| crystal | space group | functional | result |
|---|---|---|---|
| rhombohedral Mg₇TeI₁₂ (112̄0) surface | No. 148 | r²SCAN+rVV10 | CO adsorption energy with the functional used in this calculation -0.65 eV; bond length of adsorbed CO 1.122 Å |
| trigonal nickel tin telluride (NiSn₄Te₂) | No. 164 | r2SCAN meta-GGA | volumetric mass density 6.82 g cm⁻³; E_coh per atom 3.26 eV/atom; DOS at EF 0.661 per eV per atom |